With r2SCAN, we obtain for Ag2GaBSe4 (I-4) a magnetic moment per atom of 0.0 μB per atom. With r²SCAN+D4, we obtain for CdI2-type zirconium(IV) selenide a κ_L along a at 300 K (BTE, r2SCAN) of 10.74 W m-1 K-1, a lattice thermal conductivity along the b axis at 300 K (BTE, r2SCAN) of 10.74 W m-1 K-1, a c-axis lattice thermal conductivity at 300 K from the Boltzmann transport equation with r2SCAN of 1.73 W m-1 K-1, a four-phonon scattering fraction for heat-carrying modes at 300 K from the Boltzmann transport equation with r2SCAN of 7.4 %, a MFP below which phonons contribute 50% of κ_lat at 300 K (r²SCAN, BTE) of 56.4 nm and a mean κ_lat at 300 K with no phonon–isotope scattering (r2SCAN phonon BTE) of 7.84 W m-1 K-1. With linear response in PBEsol, we obtain for LaPt₃Si (P4mm, tetragonal) an electron-phonon coupling constant λ of 0.52. Calculations on Sr₃Zn₃Al (Cmcm, orthorhombic) with r2SCAN yield a magnetic moment per atom of 0.0 μB per atom. Calculations on a (010) slab of BaAg₂GeTe₄ (I222, orthorhombic) with r2SCAN yield a γ_surf of 0.2 J/m². With r2SCAN, we obtain for Co2Al3 (P-3m1) a ρ of 4.93 g/cc, an energy above the convex hull of competing phases of 127 meV per atom, an E_coh of 4.40 eV per atom and a Fermi-level density of states of 0.69 per eV per atom. With r2SCAN, we obtain for Zr₃Ta₂C₅ (R-3m, rhombohedral) a K_0 of 273 GPa. With r²SCAN with independent particles and HSE06's gap, where absorption reaches 1 per μm, we obtain for wolframite-type scandium orthotantalate a photon energy at which the absorption coefficient reaches 1 μm⁻¹ of 5.90 eV. Calculations on MgNiIn₄ (Cmcm, orthorhombic) with r²SCAN+rVV10, for the best-conducting or the mean polarisation yield a lowest plasmon energy for the most conductive or the average polarisation of 12.05 eV. With r2SCAN, we obtain for a (201) slab of Nb₂VC₂ (C2/m, monoclinic) a γ_surf of 2.4 J/m². With r2SCAN, we obtain for Mn5Si3-type Zr5Si3 (P63/mcm) a ρ of 5.81 g/cc, an energy above the convex hull of competing phases of 22 meV per atom, an E_coh of 6.17 eV per atom and a Fermi-level density of states of 0.37 per eV per atom. In experiments on Zr5Si3 (P63/mcm), the density is 5.99 g/cm³. With a thermal average over PBEsol's bands (fitted to HSE06's), we obtain for BaSn₃O₄ (P-62c, hexagonal) (carriers: holes) a hole conductivity effective mass (HSE06 bands) of 1.085 m₀.